AgTeSe4 (space group P2/c), (110) surface, 4.0 Å film; HSE06; calculated band gap Eg 0.00 eV
monoclinic Pb5 S1 Se5 (space group C2/m, No. 12); PET-MAD-S 1.6 (machine-learned potential); Debye temperature from elastic constants 167.1 K
orthorhombic Ge2 Hf1 P1 Ti2 Zr3 (space group Amm2, No. 38); mBEEF; formation energy per atom -0.94 eV/atom
cubic Al1 Au2 Ti1 (space group Fm-3m, No. 225), (110) slab, slab thickness = 4.5 Å; HSE06; E_vac − EF 4.32 eV
rhombohedral F6 Ga1 Ru1 (space group R-3, No. 148), Cu_{i}^{0} center, 32-atom supercell; r²SCAN+rVV10; total magnetization of the cell 3 μ_B; largest local magnetic moment (spin contribution) 0.536 μ_B
CaCu2O3 (space group Pmmn), Sc substituting for Ca, 1 in 8; r2SCAN (remark: doubtful); ΔE_sub -1.90 eV
rhombohedral Ba1 Cu2 Rh1 (space group R3m, No. 160), Vac_{Ba}^{0} center, 32-atom simulation cell, with respect to the elemental phases; SG4 (remark: doubtful: it includes the strain energy of another functional's geometry); formation energy E_f 3.28 eV
Pd13Au3 (space group Amm2); HSE06; density of states N(E) averaged over approximately EF ± 0.4 eV 1.026 states/eV per atom
tetragonal Co4 Ga1 Ge3 Y2 (space group P-4m2, No. 115), In_{Ga} center, substituted fraction x = 1/4; r²SCAN+rVV10; density of states N(E) averaged over approximately EF ± 0.4 eV 0.715 states/eV per atom
trigonal Sn2 Sr1 (space group P-3m1, No. 164), Bi_{Sn} center, substituted fraction x = 1/18; r²SCAN+SOC (remark: doubtful: it includes the strain energy of another functional's geometry); ΔE_sub 0.66 eV
orthorhombic Ag1 Cl3 Co1 (space group Cmc21, No. 36), sheet, 2-layer slab; r²SCAN+rVV10 (remark: not the ground state); magnetic moment per atom 0.60 μB/atom
monoclinic Au2 Pd3 Sn2 (space group C2/m, No. 12), (001) slab, slab thickness = 13.0 Å; r2SCAN; density of states N(E) averaged over approximately EF ± 0.2 eV 0.367 states/eV per atom
triclinic Cd1 Pb1 Sn1 Te3 (space group P1, No. 1), Vac_{Cd}^{0} center (site 1 of 2), 36-atom simulation cell, with respect to the elemental phases; r2SCAN (remark: doubtful: it includes the strain energy of another functional's geometry); formation energy E_f 0.90 eV
hexagonal ZnSe, Si_{Zn} center, substituted fraction x = 1/18; LDA; calculated energy gap between occupied and unoccupied states 0.384 eV
RhCu5Al6 (space group Cmmm); r²SCAN+D3(BJ)-ATM+SOC; formation energy per atom -0.40 eV/atom
MgSiO3 post-perovskite, As_{Mg} center, substituted fraction x = 1/6; r²SCAN+rVV10; ΔE_sub 8.21 eV